DFT results

ωB97X-D3(BJ) run on gaseous Ph⁻, singlet, anion of: phenyl radical finished: C-C bond length (min.) = 1.397 Å, length of the longest carbon–carbon bond = 1.415 Å, internuclear distance of the C–H bond = 1.095 Å
ωB97X-D3(BJ) run on gaseous nPr, name: propyl radical finished: C-C bond length (min.) = 1.488 Å, length of the longest carbon–carbon bond = 1.528 Å, r_min(C–H bond) = 1.083 Å, longest C–H bond length = 1.102 Å